(110)-oriented tetragonal Cu3Se2 surface (space group P-421m), terminated by a half layer of Cu, with Se beneath | r2SCAN | WF 5.48 eV
(001)-oriented monoclinic Ca2NiPtO6 surface (space group C2/m), terminated by a half layer of Ni, with O beneath, from the bulk band edges | HSE06 | ionization potential 5.62 eV
(001)-oriented monoclinic Ca2CoSbO6 surface (space group P21/c), Ca2O2-terminated, with 2 O beneath, from the bulk band edges | r2SCAN+U | CBM depth below vacuum 2.68 eV
(010)-oriented orthorhombic dicalcium ruthenate surface (space group Pbca), O-terminated, with Ca beneath, from the bulk band edges | HSE06 | ionization potential 5.17 eV
tetragonal Zn3BeSe4 (space group I-42m) | r2SCAN | enthalpy of formation -0.86 eV/atom
monoclinic BaAs3 (space group C2/m), dilute Si impurity | r2SCAN+rVV10 (remark: it replaces As) | dissolution enthalpy under solute-saturated conditions 0.45 eV | change in volume on solute incorporation -2.9 Å³ per solute atom
orthorhombic Sr2ZnS3 (space group Pnma), zinc on the sulfur site, Wyck. 4c, x/a = 0.01, y/b = 0.25, z/c = 0.4 | DD-RSH-CAM | ε(−1/−2) − Ev 3.50 eV | Ec − ε(−1/−2) 0.57 eV | ε(−2/−3) − Ev 3.99 eV | Ec − ε(−2/−3) 0.07 eV
orthorhombic KBi2CuS4 (space group Cmc21), copper vacancy, growth conditions most conducive to defect formation | r2SCAN with HSE06 band edges (remark: further charges may be stable) | defect formation energy at the valence band maximum (q = +1) 1.07 eV | defect formation energy at the valence band maximum (q = 0) 0.92 eV | defect formation energy at the valence band maximum (q = -1) 1.09 eV